Within r²SCAN, tetragonal Cu2CdSiSe4 (space group I-42m) is found to have a mass per unit volume of 5.410 g/cm³, an average nearest-neighbour interatomic distance of 2.378 Å, a length of lattice vector a of 5.735 Å, a lattice parameter c of 10.89 Å and a mean distance between the silicon site and the 4 closest atoms of 2.306 Å.
tetragonal FePtNi2N (space group P4/mmm) was studied in GGA-PBEsol (remark: not the ground state), where its mass per unit volume equals 11.84 g/cm³, its average nearest-neighbour interatomic distance equals 2.039 Å, its length of lattice vector a equals 3.779 Å, its lattice parameter c equals 3.754 Å and its mean distance between the iron site and the 2 closest atoms equals 1.877 Å.
Within r²SCAN, rhombohedral ZnLaLuSiO6 (space group R3) is found to have a mass per unit volume of 7.679 g/cm³, an average nearest-neighbour interatomic distance of 1.924 Å, a length of lattice vector a of 5.406 Å, a lattice parameter c of 12.90 Å and a mean distance between the zinc site and the 6 closest atoms of 2.089 Å.
Within r²SCAN, Li2Ge4Sb5As (space group Cm) is found to have a mass per unit volume of 4.848 g/cm³, an average nearest-neighbour interatomic distance of 2.549 Å, a length of lattice vector a of 7.554 Å, a b-axis length of 12.73 Å, a lattice parameter c of 7.559 Å and a β angle of the conventional unit cell of 111.4 °.
monoclinic Sc6Sb2PS3 (space group C2/m) was studied in r²SCAN, where its mass per unit volume equals 4.336 g/cm³, its average nearest-neighbour interatomic distance equals 2.664 Å, its length of lattice vector a equals 6.715 Å, its b-axis length equals 11.60 Å, its lattice parameter c equals 6.683 Å and its β angle of the conventional unit cell equals 109.6 °.
Within HSE, rhombohedral Be3ZnS3Te (space group R3m) is found to have a mass per unit volume of 3.737 g/cm³, an average nearest-neighbour interatomic distance of 2.202 Å, a length of lattice vector a of 7.362 Å, a lattice parameter c of 8.979 Å and a mean distance between the beryllium site and the 4 closest atoms of 2.217 Å.
When Al2S3 (wurtzite) is measured, the density is 2550 kg/m³, or 2.55 g/cm³. monoclinic Al2S3 (aluminium sulfide) (space group C2/m) was studied in r²SCAN, where its mass per unit volume equals 2.770 g/cm³, its average nearest-neighbour interatomic distance equals 2.362 Å, its length of lattice vector a equals 6.028 Å, its b-axis length equals 10.43 Å, its lattice parameter c equals 6.093 Å and its β angle of the conventional unit cell equals 110.0 °.
Within r²SCAN, tetragonal CuZn2Ga (space group P4/mmm) is found to have a mass per unit volume of 7.715 g/cm³, an average nearest-neighbour interatomic distance of 2.501 Å, a length of lattice vector a of 3.343 Å, a lattice parameter c of 5.084 Å and a mean distance between the copper site and the 10 closest atoms of 2.640 Å.